[HSE06 on r2SCAN geometries] a-InGaZnO4 (cooling rate 3 K/ps), In atom (neighbours O at 2.00, 2.05 and 2.27 Å; H at 1.81 Å; nearest metal Zn at 3.25 Å; 1.81 Å from the defect) at an O vacancy holding two H (charge 0; as two H on metals; the missing O was bonded to 2 In and 1 Zn; nearest metals In at 2.0 Å, In at 2.1 Å, Zn at 2.2 Å, Ga at 2.9 Å and Zn at 3.3 Å) (remark: such values missed their lab check, which had only other elements; a learned potential made the glass; the sign means little, as η is near 1): C_Q(¹¹⁵In) = -374 MHz, asymmetry parameter η of the electric field gradient tensor = 0.91